Simulation summary

| compound | system | method | remark | formation energy with solid elemental Ru as reference [eV] | change in E_ads with respect to the pristine surface (positive = less strongly bound) [eV] |
|---|---|---|---|---|---|
| atomic Ru adsorbed on Ru(0001) precovered with 5.9 CO per nm² | 1.02 nm² cell | r2SCAN+rVV10//rev-vdW-DF2 | the same calculation in rev-vdW-DF2 missed its lab check on clean surfaces | 1.66 | 0.29 |